Computed values

- Ge on Si's site near the interface of HfO2/SiO2 on Si(001), 0.7 Å into the amorphous SiO2 from interface 2, the first interface of SiO2 with HfO2, at a site bonded to 4 O: TASK (remark: one site in one model; shallow levels aren't counted; includes a wider rearrangement of the stack) stable charge across the gap of Si -2 e
- reaction Ru(Me-amd)2(CO)2* → Ru(CH3NC(CH3)NCH2)(Me-amd)(CO)2* + H* on Ru(0001) precovered with 12.6 Si per nm², 1.59 nm² cell, Me-amd: N,N'-dimethylacetamidinate: harmonic transition-state theory on RPBE//rev-vdW-DF2 (remark: the surface itself rearranges; an adsorbed state may be short-lived; the layer has a lower arrangement that the search missed; the search may have missed a lower arrangement of the layer; the reactant is unbound in this method, so this means little) log10 of the forward rate constant in s⁻¹ (200 °C) 8.8, log10 of the forward rate constant in s⁻¹ (300 °C) 9.3, log10 of the forward rate constant in s⁻¹ (400 °C) 9.7
- the reaction Ni(iPr-amd)* → Ni(CH3CH(CH3)NC(CH3)NC(CH3)CH3)* + H* on Al-terminated NiAl(100), iPr-amd: N,N'-diisopropylacetamidinate: harmonic transition-state theory on RPBE//rev-vdW-DF2 (remark: the barrier may be too low, as DFT didn't follow the whole path) log10 of the forward rate constant in s⁻¹ (200 °C) 6.8, log10 of the forward rate constant in s⁻¹ (300 °C) 7.9, log10 of the forward rate constant in s⁻¹ (400 °C) 8.7, log10 of the backward rate constant in s⁻¹ (300 °C, per site at unit coverages) 0.8
- near-surface F out-diffusion in W(110), 1.8 F atoms/nm², from its most stable site 2.15 to 4.3 Å deep to that up to 2.15 Å deep: r²SCAN+rVV10 on rescaled rev-vdW-DF2 geometries (remark: not checked against measurements; not the effective barrier, as the route passes a lower minimum that would trap the atom) energy of the saddle point relative to the starting site (without zero-point energy) 1.04 eV
- SiO<sub>2</sub>(101) (α-cristobalite, 4.9 single silanols/nm²), band of the antisymmetric In-C stretch of CH3 bonded to In (one mode per cell) at the reacting site after the step Hf-O-H* + InMe3 → Hf-O-InMe2* + CH4 (earlier: HfCl4 binds at O-H and loses Cl as HCl, then H2O replaces the grafted group's Cl with OH, releasing HCl (three times)), 1.6 nm² cell: r²SCAN+rVV10 (remark: not checked against measurements; the product may have lower forms) infrared intensity (per cell, field normal to the surface) 9.0 km/mol
- vapor-phase ligand metathesis of GaF<sub>3</sub> with SiCl<sub>4</sub> giving GaClF<sub>2</sub> and SiCl<sub>3</sub>F: r²SCAN-D4//ωB97X-D3(BJ) (remark: not checked against measurements) reaction enthalpy at 298 K -87.5 kJ/mol
- vapor-phase ligand metathesis of MoOF<sub>4</sub> with SiH<sub>2</sub>I<sub>2</sub> giving MoOF<sub>3</sub>I and SiH<sub>2</sub>FI: PBE0-D3(BJ)//ωB97X-D3(BJ) (remark: not checked against measurements) reaction enthalpy at 298 K -27.1 kJ/mol
- gaseous IrCp(CNMe), name: (cyclopentadienyl)(methyl isocyanide)iridium: G0W0@ωB97X-D3(BJ)//ωB97X-D3(BJ) (remark: not checked against measurements; a ground state's spin is unsure) binding energy of occupied level 19 (counted from the highest, with levels of like energy grouped) 18.3 eV, binding energy of occupied level 20 (counted from the highest, with levels of like energy grouped) 22.4 eV, binding energy of occupied level 21 (counted from the highest, with levels of like energy grouped) 24.6 eV, binding energy of occupied level 22 (counted from the highest, with levels of like energy grouped) 26.9 eV, binding energy of occupied level 23 (counted from the highest, with levels of like energy grouped) 29.3 eV
- gallium(III) nitride (GaN), H<sub>i</sub>-N<sub>i</sub> complex, net spin 1 μB at charge +1 and 0 μB at charge 0: DD-r²SCAN transition level above valence band (+1/0) 2.00 eV, transition level below conduction band (+1/0) 1.69 eV
- single adatom of Au at a step of type A (square microfacet) on Ti(0001): transition-state theory on RPBE with PBEsol's prefactor (remark: the same calculation in r2SCAN+rVV10 missed its lab check on barriers) rate per path of hopping on the terrace (25 °C) 2.3e+10 s⁻¹, rate per path of hopping on the terrace (100 °C) 5.3e+10 s⁻¹
- Si2N2O (Cmc21), Al on Si's site next to Al on Si's site, charge 0, spin 1, about C1 symmetry, nucleus: Al with 1 O at 1.70 Å and 3 N at 1.81 to 1.87 Å, part of the defect, 1.87 Å from the atom with the most spin: DD-PBE0 on HSE06 geometries (remark: the isotropic part lacks core polarization) isotropic ²⁷Al hyperfine coupling a -11.7 MHz, axial ²⁷Al hyperfine coupling b (A∥ = a + 2b) -0.24 MHz
- OH/H-terminated Si(100)-(2×1) (one of each per dimer, all OH on the same side of the dimer row), band of the scissor of CH2 bonded to C and N (mixed with the antisymmetric deformation of CH3 bonded to C; antisymmetric deformation of CH3 bonded to N; 2 modes per cell) at the reacting site after the step O-H* + Hf(NEtMe)4 → O-Hf(NEtMe)3* + HNEtMe, 1.2 nm² cell: PBEsol (remark: not checked against measurements; the product may have lower forms) infrared intensity (per cell, field normal to the surface) 0.2 km/mol